First-principles data

[HSE06 ΔSCF on r2SCAN+rVV10 geometries] clean Ge(100)-p(2×2) with buckled dimers, surface Ge atom (bonded to 3 Ge, and to C of the adsorbate; 0.4 Å below the adsorbate-free surface's top heavy atom; one of 2 alike) beside intact adsorbed benzene, coverage = 0.78/nm2 (remark: a 3p hole stands in for the 3d one): Ge 3d5/2 binding energy (referenced to the vacuum level of the adsorbate-free surface, calibrated to one measured line) = 33.73 eV, Ge 3d5/2 core-level shift with respect to the substrate line = -0.09 eV
[PBEsol ΔSCF on r2SCAN+rVV10 geometries] buckled-dimer Si0.5Ge0.5(100)p(2×2) surface without adsorbates, surface Ge atom (bonded to 3 Si, and to Zn of the adsorbate; 0.4 Å below the adsorbate-free surface's top heavy atom) beside reacted ZnEt2 (split into C2H5Zn (on Ge) and C2H5 (on Si)), coverage = 0.82/nm2 (remark: its lab check passed, but had no case like this; one random arrangement of the alloy; a 3p hole stands in for the 3d one; other products may be lower): Ge 3d5/2 binding energy (referenced to the vacuum level of the adsorbate-free surface, calibrated to one measured line) = 33.84 eV, Ge 3d5/2 core-level shift with respect to the substrate line = -0.08 eV